formula	symmetry	theory	m_e* (DOS) [m0]	effective density of states in the conduction band at 300 K [cm^-3]	CB1–CB2 separation [eV]	hole effective mass m_p* [m0]	valence band DOS mass [m0]	N_V (300 K) [cm^-3]
Ba3O2Br2	C2/m	r2SCAN+rVV10	1.3	3.7e+19	0.51	5.1	13	1.2e+21
BaGeO3	P-62m	r²SCAN	0.43	7e+18	1.29	2.6	7.4	5e+20
Ca3AsP2	P-62m	r2SCAN+rVV10	0.93	2.3e+19	0.03	0.53	0.84	1.9e+19
ZnHfF6	R-3	r²SCAN	0.58	1.1e+19	0.78	2.4	10	8.1e+20